We ran PBEsol+DMFT on monoclinic Rb2PdHg2Cl8 (C2/m) and found that its largest local d moment surviving at long times in the paramagnet is 0.035 μB and its maximum equal-time d-shell moment is 0.807 μB. When niobium at the titanium position (Nb_{Ti}) in cubic TiMnFe4 (F-43m) (site fraction 1/4) is calculated with PBEsol+DMFT, the largest local d moment surviving at long times in the paramagnet is 3.574 μB and the maximum equal-time d-shell moment is 3.732 μB. We ran PBEsol+DMFT on hafnium at the titanium position (Hf_{Ti}) (site 2 of 4) in rhombohedral Ti4CrCN4 (R3m) (site fraction 1/16) and found that its largest local d moment surviving at long times in the paramagnet is 2.485 μB and its maximum equal-time d-shell moment is 2.807 μB. When a (101) slab of tetragonal RhCo4 (I4/mmm) (slab thickness = 10.1 Å) is calculated with PBEsol+DMFT, the largest local d moment surviving at long times in the paramagnet is 1.367 μB, the maximum equal-time d-shell moment is 1.819 μB and the ratio of the quasiparticle effective mass to the band mass is 2.645. We ran PBEsol+DMFT on an isolated sheet of monoclinic Cu2TiTe3 (P21/m) (2L) and found that its largest local d moment surviving at long times in the paramagnet is 0.143 μB and its maximum equal-time d-shell moment is 1.594 μB. When Cr2Pd5Pt (I4/mmm) is calculated with PBEsol+DMFT (remark: not the ground state), the largest local d moment surviving at long times in the paramagnet is 3.953 μB and the maximum equal-time d-shell moment is 4.106 μB. When monoclinic SrV2O5 (P21/m) is calculated with PBEsol+DMFT, the largest local d moment surviving at long times in the paramagnet is 0.992 μB and the maximum equal-time d-shell moment is 1.580 μB. We ran PBEsol+DMFT on a sheet of Ni5GeS2 (I4/mmm) (2 layers) and found that its largest local d moment surviving at long times in the paramagnet is 0.110 μB, its maximum equal-time d-shell moment is 1.037 μB and its ratio of the quasiparticle effective mass to the band mass is 1.379.